Computed values

reaction Ni(dmap)* → Ni* + dmap* on Ni(111), dmap: 1-dimethylamino-2-propoxide; rev-vdW-DF2 (remark: this method puts whole depositions too far uphill); ΔE of reaction with adsorbates at infinite separation: 0.31 eV
conversion of the ring substituent C(C)(CH₂) to C(C)(CH) in adsorbed cyclo[C(C(C)(CH₂))CHCHCCHCH], with release of H* onto Ru(101̄1); RPBE//rev-vdW-DF2 (remark: not checked against measurements); ΔE of reaction with adsorbates at infinite separation: 0.04 eV